DFT results

PBEsol on rescaled r2SCAN geometries gives F bound to the Al vacancy in AlRh (space group Pm$\bar{3}$m) (remark: not checked against measurements) a base-10 logarithm of the number of vacancies per host atom needed to bind half of the fluorine atoms at 100 °C of -24.8, a base-10 logarithm of the number of vacancies per host atom needed to bind half of the fluorine atoms at 400 °C of -14.2 and a base-10 logarithm of the number of vacancies per host atom needed to bind half of the fluorine atoms at 800 °C of -9.3.

r2SCAN+rVV10 on rescaled r2SCAN geometries predicts that F bound to the Co vacancy in CoSi (space group P2$_1$3) (remark: not checked against measurements) has a base-10 logarithm of the number of vacancies per host atom needed to bind half of the fluorine atoms at 100 °C of -41.0, a base-10 logarithm of the number of vacancies per host atom needed to bind half of the fluorine atoms at 400 °C of -23.1 and a base-10 logarithm of the number of vacancies per host atom needed to bind half of the fluorine atoms at 800 °C of -14.7.

RPBE on rescaled r2SCAN geometries predicts that F trapped at a vacancy of W in WN (space group Pm-3m) (remark: not checked against measurements; the lowest interstitial has a host atom off its site, which may take a high barrier to reach; in the undisturbed crystal it would dissolve less, bind to vacancies much more strongly and perhaps move faster) has a base-10 logarithm of the number of vacancies per host atom needed to bind half of the fluorine atoms at 100 °C of -45.9, a base-10 logarithm of the number of vacancies per host atom needed to bind half of the fluorine atoms at 400 °C of -25.7 and a base-10 logarithm of the number of vacancies per host atom needed to bind half of the fluorine atoms at 800 °C of -16.4.

RPBE on rescaled r2SCAN geometries gives F bound to the N vacancy in Ta$_2$N (space group P$\bar{3}$1m) (the lowest of the inequivalent N sites) (remark: not checked against measurements; includes the vacancy's move to another kind of site) a base-10 logarithm of the number of vacancies per host atom needed to bind half of the fluorine atoms at 100 °C of -11.8, a base-10 logarithm of the number of vacancies per host atom needed to bind half of the fluorine atoms at 400 °C of -6.8 and a base-10 logarithm of the number of vacancies per host atom needed to bind half of the fluorine atoms at 800 °C of -4.5.

DFT-r2SCAN predicts that F trapped at a vacancy of Al in Ni3Al (space group Pm-3m) (remark: not checked against measurements; run without spin, though r2SCAN would give the crystal moments) has a base-10 logarithm of the number of vacancies per host atom needed to bind half of the fluorine atoms at 100 °C of -35.4, a base-10 logarithm of the number of vacancies per host atom needed to bind half of the fluorine atoms at 400 °C of -20.7 and a base-10 logarithm of the number of vacancies per host atom needed to bind half of the fluorine atoms at 800 °C of -13.9.

DFT-r2SCAN gives F trapped at a vacancy of Si in Ni2Si (space group Pnma) (remark: not checked against measurements) a base-10 logarithm of the number of vacancies per host atom needed to bind half of the fluorine atoms at 100 °C of -29.4, a base-10 logarithm of the number of vacancies per host atom needed to bind half of the fluorine atoms at 400 °C of -16.9 and a base-10 logarithm of the number of vacancies per host atom needed to bind half of the fluorine atoms at 800 °C of -11.1.

RPBE on rescaled r2SCAN geometries gives F bound to the Si vacancy in Ni$_3$Si (space group Pm$\bar{3}$m) (remark: not checked against measurements; it has a very soft mode at the vacancy, so its vibrations are rough) a base-10 logarithm of the number of vacancies per host atom needed to bind half of the fluorine atoms at 100 °C of -38.5, a base-10 logarithm of the number of vacancies per host atom needed to bind half of the fluorine atoms at 400 °C of -22.2 and a base-10 logarithm of the number of vacancies per host atom needed to bind half of the fluorine atoms at 800 °C of -14.7.

RPBE on rescaled r2SCAN geometries gives F bound to the Ti vacancy in AlTiN$_2$ (space group I4$_1$/amd) (remark: not checked against measurements; the lone vacancy reconstructs, with one Al atom moved from its own site to a site of Ti) a base-10 logarithm of the number of vacancies per host atom needed to bind half of the fluorine atoms at 100 °C of -14.8, a base-10 logarithm of the number of vacancies per host atom needed to bind half of the fluorine atoms at 400 °C of -8.3 and a base-10 logarithm of the number of vacancies per host atom needed to bind half of the fluorine atoms at 800 °C of -5.3.

r2SCAN on rescaled RPBE geometries predicts that vacancy-trapped fluorine in Ni (space group Fm$\bar{3}$m) (ferromagnetic) (remark: not checked against measurements; this functional tends to overestimate metals' moments) has a base-10 logarithm of the number of vacancies per host atom needed to bind half of the fluorine atoms at 100 °C of -34.5, a base-10 logarithm of the number of vacancies per host atom needed to bind half of the fluorine atoms at 400 °C of -20.0 and a base-10 logarithm of the number of vacancies per host atom needed to bind half of the fluorine atoms at 800 °C of -13.3.

r2SCAN+rVV10 on rescaled r2SCAN geometries predicts that F bound to the Ni vacancy in AlNi (space group Pm$\bar{3}$m) (remark: not checked against measurements) has a base-10 logarithm of the number of vacancies per host atom needed to bind half of the fluorine atoms at 100 °C of -28.7, a base-10 logarithm of the number of vacancies per host atom needed to bind half of the fluorine atoms at 400 °C of -16.2 and a base-10 logarithm of the number of vacancies per host atom needed to bind half of the fluorine atoms at 800 °C of -10.5.

RPBE on rescaled r2SCAN geometries gives vacancy-trapped fluorine in Mo (space group Im$\bar{3}$m) (remark: not checked against measurements) a base-10 logarithm of the number of vacancies per host atom needed to bind half of the fluorine atoms at 100 °C of -46.0, a base-10 logarithm of the number of vacancies per host atom needed to bind half of the fluorine atoms at 400 °C of -25.9 and a base-10 logarithm of the number of vacancies per host atom needed to bind half of the fluorine atoms at 800 °C of -16.6.

RPBE on rescaled r2SCAN geometries gives F bound to the Al vacancy in ScAl$_3$ (space group Pm$\bar{3}$m) (remark: not checked against measurements) a base-10 logarithm of the number of vacancies per host atom needed to bind half of the fluorine atoms at 100 °C of -16.5, a base-10 logarithm of the number of vacancies per host atom needed to bind half of the fluorine atoms at 400 °C of -9.4 and a base-10 logarithm of the number of vacancies per host atom needed to bind half of the fluorine atoms at 800 °C of -6.0.

RPBE on rescaled r2SCAN geometries predicts that F bound to the Hf vacancy in HfN (space group Fm$\bar{3}$m) (remark: not checked against measurements) has a base-10 logarithm of the number of vacancies per host atom needed to bind half of the fluorine atoms at 100 °C of -21.8, a base-10 logarithm of the number of vacancies per host atom needed to bind half of the fluorine atoms at 400 °C of -12.6 and a base-10 logarithm of the number of vacancies per host atom needed to bind half of the fluorine atoms at 800 °C of -8.4.

RPBE on rescaled r2SCAN geometries gives F bound to the Si vacancy in TiSi$_2$ (space group Fddd) (remark: not checked against measurements) a base-10 logarithm of the number of vacancies per host atom needed to bind half of the fluorine atoms at 100 °C of -40.1, a base-10 logarithm of the number of vacancies per host atom needed to bind half of the fluorine atoms at 400 °C of -22.4 and a base-10 logarithm of the number of vacancies per host atom needed to bind half of the fluorine atoms at 800 °C of -14.2.

r2SCAN+rVV10 on rescaled r2SCAN geometries gives F bound to the Nb vacancy in Al$_3$Nb (space group I4/mmm) (remark: not checked against measurements) a base-10 logarithm of the number of vacancies per host atom needed to bind half of the fluorine atoms at 100 °C of -33.6, a base-10 logarithm of the number of vacancies per host atom needed to bind half of the fluorine atoms at 400 °C of -19.1 and a base-10 logarithm of the number of vacancies per host atom needed to bind half of the fluorine atoms at 800 °C of -12.4.

r2SCAN+rVV10 on rescaled r2SCAN geometries predicts that F trapped at a vacancy of Co in CoAl (space group Pm-3m) (remark: not checked against measurements; run without spin, though r2SCAN would give the crystal moments) has a base-10 logarithm of the number of vacancies per host atom needed to bind half of the fluorine atoms at 100 °C of -39.7, a base-10 logarithm of the number of vacancies per host atom needed to bind half of the fluorine atoms at 400 °C of -22.4 and a base-10 logarithm of the number of vacancies per host atom needed to bind half of the fluorine atoms at 800 °C of -14.5.

RPBE on rescaled r2SCAN geometries predicts that F trapped at a vacancy in Ti (space group P63/mmc) (remark: not checked against measurements) has a base-10 logarithm of the number of vacancies per host atom needed to bind half of the fluorine atoms at 100 °C of -9.8, a base-10 logarithm of the number of vacancies per host atom needed to bind half of the fluorine atoms at 400 °C of -5.8 and a base-10 logarithm of the number of vacancies per host atom needed to bind half of the fluorine atoms at 800 °C of -4.0.

DFT-r2SCAN predicts that F trapped at a vacancy of Si in TaSi2 (space group P6222) (remark: not checked against measurements) has a base-10 logarithm of the number of vacancies per host atom needed to bind half of the fluorine atoms at 100 °C of -37.9, a base-10 logarithm of the number of vacancies per host atom needed to bind half of the fluorine atoms at 400 °C of -21.2 and a base-10 logarithm of the number of vacancies per host atom needed to bind half of the fluorine atoms at 800 °C of -13.4.

PBEsol on rescaled r2SCAN geometries gives F bound to the Ta vacancy in TaN (space group P$\bar{6}$m2) (remark: not checked against measurements) a base-10 logarithm of the number of vacancies per host atom needed to bind half of the fluorine atoms at 100 °C of -48.9, a base-10 logarithm of the number of vacancies per host atom needed to bind half of the fluorine atoms at 400 °C of -27.5 and a base-10 logarithm of the number of vacancies per host atom needed to bind half of the fluorine atoms at 800 °C of -17.6.

r2SCAN+rVV10 on rescaled r2SCAN geometries gives F bound to the Al vacancy in AlRu (space group Pm$\bar{3}$m) (remark: not checked against measurements; the lone vacancy reconstructs, with one Ru atom moved from its own site to a site of Al) a base-10 logarithm of the number of vacancies per host atom needed to bind half of the fluorine atoms at 100 °C of -43.3, a base-10 logarithm of the number of vacancies per host atom needed to bind half of the fluorine atoms at 400 °C of -24.2 and a base-10 logarithm of the number of vacancies per host atom needed to bind half of the fluorine atoms at 800 °C of -15.3.

PBEsol on rescaled r2SCAN geometries gives vacancy-trapped fluorine in W (space group Im$\bar{3}$m) (remark: not checked against measurements) a base-10 logarithm of the number of vacancies per host atom needed to bind half of the fluorine atoms at 100 °C of -57.3, a base-10 logarithm of the number of vacancies per host atom needed to bind half of the fluorine atoms at 400 °C of -32.3 and a base-10 logarithm of the number of vacancies per host atom needed to bind half of the fluorine atoms at 800 °C of -20.7.

PBEsol on rescaled r2SCAN geometries gives F bound to the C vacancy in TaC (space group Fm$\bar{3}$m) (remark: not checked against measurements) a base-10 logarithm of the number of vacancies per host atom needed to bind half of the fluorine atoms at 100 °C of -62.3, a base-10 logarithm of the number of vacancies per host atom needed to bind half of the fluorine atoms at 400 °C of -34.4 and a base-10 logarithm of the number of vacancies per host atom needed to bind half of the fluorine atoms at 800 °C of -21.4.

PBEsol on rescaled r2SCAN geometries gives F bound to the Mo vacancy in Mo$_3$Si (space group Pm$\bar{3}$n) (remark: not checked against measurements) a base-10 logarithm of the number of vacancies per host atom needed to bind half of the fluorine atoms at 100 °C of -46.4, a base-10 logarithm of the number of vacancies per host atom needed to bind half of the fluorine atoms at 400 °C of -25.9 and a base-10 logarithm of the number of vacancies per host atom needed to bind half of the fluorine atoms at 800 °C of -16.4.

r2SCAN+rVV10 on rescaled r2SCAN geometries gives F bound to the Ti vacancy in TiN (space group Fm$\bar{3}$m) (remark: not checked against measurements) a base-10 logarithm of the number of vacancies per host atom needed to bind half of the fluorine atoms at 100 °C of -28.6, a base-10 logarithm of the number of vacancies per host atom needed to bind half of the fluorine atoms at 400 °C of -16.4 and a base-10 logarithm of the number of vacancies per host atom needed to bind half of the fluorine atoms at 800 °C of -10.8.